Computed values

Crystal & Symmetry & Method & Remark & MAE per atom (> 0 for easy axis) [meV atom⁻¹] & MAE density (easy axis if positive) [MJ/m³] \\
\hline
Y-Cr-Pt compound YCrPt$_6$ & P4/mmm & DFT-PBEsol & doubtful & 0.133 & 1.363 \\